{"compound": "Zr₃Ru₅B₂", "space_group": "P4/mbm, #127", "method": "r²SCAN", "reflectivity at 450 nm [%]": 56, "reflectivity at 550 nm [%]": 53, "reflectivity at 633 nm [%]": 50, "reflectivity at 650 nm [%]": 49}
{"compound": "Y₃Ir₄P₄", "space_group": "Immm, #71", "method": "r²SCAN", "reflectivity at 450 nm [%]": 42, "reflectivity at 550 nm [%]": 41, "reflectivity at 633 nm [%]": 43, "reflectivity at 650 nm [%]": 43}
{"compound": "Pd3Cu2As", "space_group": "Cmmm", "method": "r²SCAN", "reflectivity at 450 nm [%]": 54, "reflectivity at 550 nm [%]": 60, "reflectivity at 633 nm [%]": 63, "reflectivity at 650 nm [%]": 63}
{"compound": "CaPdAlGe₂", "space_group": "I-4m2, #119", "method": "r²SCAN", "reflectivity at 450 nm [%]": 49, "reflectivity at 550 nm [%]": 45, "reflectivity at 633 nm [%]": 45, "reflectivity at 650 nm [%]": 46}
{"compound": "V4GeC2", "space_group": "Cmcm", "method": "r²SCAN", "reflectivity at 450 nm [%]": 46, "reflectivity at 550 nm [%]": 51, "reflectivity at 633 nm [%]": 55, "reflectivity at 650 nm [%]": 57}
{"compound": "Zr₁₂AuIn₃", "space_group": "P4/mmm, #123", "method": "r²SCAN", "reflectivity at 450 nm [%]": 51, "reflectivity at 550 nm [%]": 57, "reflectivity at 633 nm [%]": 60, "reflectivity at 650 nm [%]": 61}
{"compound": "Hg₂(H₂S)(SH)", "space_group": "P1, #1", "method": "r2SCAN+rVV10", "reflectivity at 450 nm [%]": 24, "reflectivity at 550 nm [%]": 21, "reflectivity at 633 nm [%]": 23, "reflectivity at 650 nm [%]": 27}
{"compound": "SrAu5In2", "space_group": "Immm", "method": "r²SCAN", "reflectivity at 450 nm [%]": 69, "reflectivity at 550 nm [%]": 70, "reflectivity at 633 nm [%]": 70, "reflectivity at 650 nm [%]": 70}
{"compound": "Y₂RuRhGa", "space_group": "Imm2, #44", "method": "r²SCAN", "reflectivity at 450 nm [%]": 51, "reflectivity at 550 nm [%]": 45, "reflectivity at 633 nm [%]": 50, "reflectivity at 650 nm [%]": 51}
{"compound": "Ca₂In₃Ge₂", "space_group": "Cmmm, #65", "method": "r²SCAN", "reflectivity at 450 nm [%]": 57, "reflectivity at 550 nm [%]": 66, "reflectivity at 633 nm [%]": 70, "reflectivity at 650 nm [%]": 70}
{"compound": "Sc₄Bi₂SbTe", "space_group": "P2/m, #10", "method": "r2SCAN+rVV10", "reflectivity at 450 nm [%]": 43, "reflectivity at 550 nm [%]": 42, "reflectivity at 633 nm [%]": 41, "reflectivity at 650 nm [%]": 41}
{"compound": "Y₂Pd₃GaAl₄", "space_group": "P-4m2, #115", "method": "r²SCAN", "reflectivity at 450 nm [%]": 44, "reflectivity at 550 nm [%]": 52, "reflectivity at 633 nm [%]": 66, "reflectivity at 650 nm [%]": 68}
{"compound": "ScMgZr", "space_group": "P4/nmm, #129", "method": "r²SCAN", "reflectivity at 450 nm [%]": 56, "reflectivity at 550 nm [%]": 60, "reflectivity at 633 nm [%]": 59, "reflectivity at 650 nm [%]": 59}
{"compound": "MoNiIr", "space_group": "P2₁/m, #11", "method": "r²SCAN", "reflectivity at 450 nm [%]": 64, "reflectivity at 550 nm [%]": 61, "reflectivity at 633 nm [%]": 64, "reflectivity at 650 nm [%]": 64}
{"compound": "La₄BiTeSe₂", "space_group": "P2/m, #10", "method": "r2SCAN+rVV10", "reflectivity at 450 nm [%]": 29, "reflectivity at 550 nm [%]": 27, "reflectivity at 633 nm [%]": 22, "reflectivity at 650 nm [%]": 21}
{"compound": "La₆Ru₂Pd", "space_group": "C2/m, #12", "method": "r²SCAN", "reflectivity at 450 nm [%]": 51, "reflectivity at 550 nm [%]": 52, "reflectivity at 633 nm [%]": 50, "reflectivity at 650 nm [%]": 49}
{"compound": "CaZrPt₂As₂", "space_group": "P6₃/mmc, #194", "method": "r²SCAN", "reflectivity at 450 nm [%]": 40, "reflectivity at 550 nm [%]": 33, "reflectivity at 633 nm [%]": 36, "reflectivity at 650 nm [%]": 35}
{"compound": "Zr3Ag2", "space_group": "I4/mmm", "method": "r²SCAN", "reflectivity at 450 nm [%]": 52, "reflectivity at 550 nm [%]": 57, "reflectivity at 633 nm [%]": 55, "reflectivity at 650 nm [%]": 56}
{"compound": "Ag₂PtIn", "space_group": "P4/mmm, #123", "method": "r²SCAN", "reflectivity at 450 nm [%]": 49, "reflectivity at 550 nm [%]": 54, "reflectivity at 633 nm [%]": 61, "reflectivity at 650 nm [%]": 64}
{"compound": "Y₃Rh₉Sn₃As₂", "space_group": "P-62m, #189", "method": "r²SCAN", "reflectivity at 450 nm [%]": 48, "reflectivity at 550 nm [%]": 50, "reflectivity at 633 nm [%]": 54, "reflectivity at 650 nm [%]": 55}
{"compound": "Sc₈SiAs₃Te₄", "space_group": "R-3m, #166", "method": "r²SCAN", "reflectivity at 450 nm [%]": 35, "reflectivity at 550 nm [%]": 35, "reflectivity at 633 nm [%]": 38, "reflectivity at 650 nm [%]": 38}
{"compound": "Ba2Pd6GeB", "space_group": "R-3m", "method": "r²SCAN", "reflectivity at 450 nm [%]": 42, "reflectivity at 550 nm [%]": 53, "reflectivity at 633 nm [%]": 51, "reflectivity at 650 nm [%]": 48}
{"compound": "Ag₂SnSbS₄", "space_group": "Pmn2₁, #31", "method": "r2SCAN+rVV10", "reflectivity at 450 nm [%]": 44, "reflectivity at 550 nm [%]": 45, "reflectivity at 633 nm [%]": 42, "reflectivity at 650 nm [%]": 41}
{"compound": "Pd2TiTe3", "space_group": "P21/m", "method": "r2SCAN+rVV10", "reflectivity at 450 nm [%]": 47, "reflectivity at 550 nm [%]": 45, "reflectivity at 633 nm [%]": 43, "reflectivity at 650 nm [%]": 42}